r2SCAN gives Pd$_6$PtAu$_2$Cd$_9$ (Cmmm, #65) a shear modulus of 31 GPa and an elastic modulus of 85 GPa.
r2SCAN predicts that Pb$_4$TiIr$_3$O$_{14}$ (R$\bar{3}$m, #166) has a bulk elastic modulus of 167 GPa.